Task: estimate the r²SCAN result for Mn substituting for Cu at the (211) twin boundary in θ-CuAl2 (1.36 solute atoms per nm²) (remark: not checked against measurements; may include another fault beside the boundary).
Answer: minimum E_seg with respect to an equivalent bulk CuAl2 site (negative if bound) -0.23 eV